Task: estimate the DFT-r2SCAN result for Hg2Tl4TeO in P2/m (remark: doubtful: it relaxed to a cell whose proportions differ from the given one's by over 8%).
Answer: volume 31.3 Å³/atom

Q: What does DFT-r2SCAN give for ordered Sn₀.₇₅Ge₀.₂₅S₁.₅Se₀.₂₅Te₀.₂₅ in Cm, monoclinic?
A: The volume is 24.4 Å³/atom.

Task: estimate the PET-MAD-S 1.6 (machine-learned potential) result for LaPo in Fm3̄m, cubic.
Answer: volume 35.8 Å³/atom

Q: What does DFT-r2SCAN give for RbSnInCl₆ in P312, trigonal?
A: The volume is 33.9 Å³/atom.